First-principles data

## Mg2Zn8Se2Te3S5 (Pm)
PBEsol+D3(BJ) results
remark: doubtful: it includes the strain energy of another functional's geometry
mixing enthalpy with respect to R3m MgZn$_{4}$SeTe$_{4}$ and R3m MgZn$_{4}$SeS$_{4}$: 8.152 meV/atom